{"compound": "IrSr4O6", "space_group": "R-3c, #167", "system": "O-site Se (Se_O), 1 in 24", "method": "optPBE-vdW", "net magnetic moment of the simulation cell (spin only) [μ_B]": 4, "largest local magnetic moment (spin contribution) [μ_B]": 0.617}
{"compound": "γ-PbGe4O9", "system": "neutral Ge monovacancy (V_Ge) (site 1 of 3), 28-atom cell", "method": "revM11", "net magnetic moment of the simulation cell (spin only) [μ_B]": 0.000, "largest local magnetic moment (spin contribution) [μ_B]": 0.389}
{"compound": "Sr3InCrO6", "space_group": "R-3c", "system": "Si substituting for In, 1 in 4", "method": "DFT-PBEsol", "remark": "not the ground state; doubtful: the moment doesn't fit the electron count, so bands are partly filled on this k-mesh", "net magnetic moment of the simulation cell (spin only) [μ_B]": 11.52, "largest local magnetic moment (spin contribution) [μ_B]": 2.369}
{"compound": "LaTaO4", "space_group": "Cmc21", "system": "Te substituting for Ta, 25% Te", "method": "optB88-vdW", "net magnetic moment of the simulation cell (spin only) [μ_B]": 0.994, "largest local magnetic moment (spin contribution) [μ_B]": 0.209}
{"compound": "NiMnF6", "space_group": "R-3, #148", "system": "Mn-site Ti (Ti_Mn), 1 in 4", "method": "optB88-vdW", "net magnetic moment of the simulation cell (spin only) [μ_B]": 17, "largest local magnetic moment (spin contribution) [μ_B]": 2.718}
{"compound": "SnZr2HfS8", "space_group": "P3m1, #156", "system": "S-site Br (Br_S) (site 1 of 8), 1 in 24", "method": "revTPSS", "remark": "doubtful: the moment doesn't fit the electron count, so bands are partly filled on this k-mesh", "net magnetic moment of the simulation cell (spin only) [μ_B]": 0.623, "largest local magnetic moment (spin contribution) [μ_B]": 0.056}
{"compound": "2H-NiBaO3", "system": "O-site Be (Be_O), 1 in 18", "method": "DFT-r2SCAN", "net magnetic moment of the simulation cell (spin only) [μ_B]": 2, "largest local magnetic moment (spin contribution) [μ_B]": 0.502}
{"compound": "SnAgScS4", "space_group": "Imma, #74", "system": "Sn-site Bi (Bi_Sn), 1 in 4", "method": "DFT-r2SCAN", "remark": "doubtful: the moment doesn't fit the electron count, so bands are partly filled on this k-mesh", "net magnetic moment of the simulation cell (spin only) [μ_B]": 0.532, "largest local magnetic moment (spin contribution) [μ_B]": 0.060}
{"compound": "B-Ta2O5", "space_group": "C2/c", "system": "Se substituting for Ta, 1 in 12", "method": "WC", "net magnetic moment of the simulation cell (spin only) [μ_B]": 0.956, "largest local magnetic moment (spin contribution) [μ_B]": 0.117}
{"compound": "KErS2", "space_group": "R-3m", "system": "La substituting for Er, 1 in 7", "method": "DFT-PBEsol", "net magnetic moment of the simulation cell (spin only) [μ_B]": 18, "largest local magnetic moment (spin contribution) [μ_B]": 2.780}
{"compound": "ordered Mg0.25Hg0.5Zn0.25S", "space_group": "P3m1, #156", "system": "Hg-site Cu (Cu_Hg) (site 2 of 2), 1 in 8", "method": "r²SCAN+D3(BJ)", "remark": "doubtful: the moment doesn't fit the electron count, so bands are partly filled on this k-mesh", "net magnetic moment of the simulation cell (spin only) [μ_B]": 0.556, "largest local magnetic moment (spin contribution) [μ_B]": 0.201}
{"compound": "Zn2MnO3", "space_group": "Cc, #9", "system": "O-site F (F_O) (site 1 of 3), 1 in 18", "method": "DFT-r2SCAN", "remark": "doubtful", "net magnetic moment of the simulation cell (spin only) [μ_B]": 0.020, "largest local magnetic moment (spin contribution) [μ_B]": 4.135}
{"compound": "GaNbF6", "space_group": "P312, #149", "system": "Nb-site Mo (Mo_Nb), 1 in 6", "method": "DFT-PBEsol", "net magnetic moment of the simulation cell (spin only) [μ_B]": 1}
{"compound": "HfSrO3", "space_group": "Cmcm, #63", "system": "Sr-site Re (Re_Sr) (8-fold site), 1 in 8", "method": "TASK", "net magnetic moment of the simulation cell (spin only) [μ_B]": 3, "largest local magnetic moment (spin contribution) [μ_B]": 2.823}
{"compound": "K2BC3N3", "space_group": "Fdd2", "system": "O substituting for N (5-fold site), 1 in 12", "method": "optB88-vdW", "net magnetic moment of the simulation cell (spin only) [μ_B]": 1, "largest local magnetic moment (spin contribution) [μ_B]": 0.480}
{"compound": "YZnAsO", "space_group": "R-3m", "system": "neutral As vacancy, 32-atom cell", "method": "DFT-HSE06", "remark": "doubtful", "net magnetic moment of the simulation cell (spin only) [μ_B]": 0.500, "largest local magnetic moment (spin contribution) [μ_B]": 0.049}
{"compound": "Hg3SeTe2", "space_group": "P3m1, #156", "system": "neutral Hg on the Se site (Hg_Se) (site 2 of 2), 36-atom cell", "method": "DFT-PBEsol", "remark": "doubtful", "net magnetic moment of the simulation cell (spin only) [μ_B]": 0.189, "largest local magnetic moment (spin contribution) [μ_B]": 0.021}
{"compound": "VW3S4Se4", "space_group": "P3m1, #156", "system": "neutral Se on the S site (Se_S) (site 3 of 4), 36-atom cell", "method": "HSE12", "net magnetic moment of the simulation cell (spin only) [μ_B]": 3.122, "largest local magnetic moment (spin contribution) [μ_B]": 1.192}
{"compound": "β-Sr2SiO4", "space_group": "P21/c", "system": "Na substituting for Sr (8-fold site), 1 in 8", "method": "PBEsol+SOC", "net magnetic moment of the simulation cell (spin only) [μ_B]": 0.999, "largest local magnetic moment (spin contribution) [μ_B]": 0.345, "magnitude of the largest atomic orbital magnetic moment [μ_B]": 0.001}
{"compound": "SbSeCl", "system": "Se-site N (N_Se) in a sheet, 1 in 10", "method": "mBEEF", "remark": "doubtful", "net magnetic moment of the simulation cell (spin only) [μ_B]": 0.500, "largest local magnetic moment (spin contribution) [μ_B]": 0.042}
{"compound": "VSe", "space_group": "Cmcm, #63", "system": "vanadium-site Mo (Mo_V), 1 in 16", "method": "DFT-PBEsol", "net magnetic moment of the simulation cell (spin only) [μ_B]": 1, "largest local magnetic moment (spin contribution) [μ_B]": 2.083}
{"compound": "V2CaO5", "space_group": "Pmmn, #59", "system": "vanadium-site Sc (Sc_V), 1 in 8", "method": "DFT-PBEsol", "remark": "doubtful: the moment doesn't fit the electron count, so bands are partly filled on this k-mesh", "net magnetic moment of the simulation cell (spin only) [μ_B]": 0.847, "largest local magnetic moment (spin contribution) [μ_B]": 0.669}
{"compound": "AlTi4N3", "space_group": "P63/mmc, #194", "system": "Ti-site Fe (Fe_Ti) (6-fold site), 4.17% Fe", "method": "GAM", "remark": "doubtful: the moment doesn't fit the electron count, so bands are partly filled on this k-mesh", "net magnetic moment of the simulation cell (spin only) [μ_B]": 4.399, "largest local magnetic moment (spin contribution) [μ_B]": 3.384}
{"compound": "ordered Sr0.5Ca0.5TiO3", "space_group": "I-42m, #121", "system": "neutral Ca monovacancy (V_Ca), 40-atom cell", "method": "DFT-r2SCAN", "net magnetic moment of the simulation cell (spin only) [μ_B]": 2.001, "largest local magnetic moment (spin contribution) [μ_B]": 0.103}